AlV2C (space group P6_3/mmc), interstitial Mn (Mn_i) diffusion by PBEsol on r2SCAN geometries → transition-state manganese magnetic moment 1.81 Bohr magnetons
AlTi2N (space group P6_3/mmc), Mn replacing Ti by optB86b-vdW on r2SCAN geometries → magnetic moment on the Mn atom 2.37 Bohr magnetons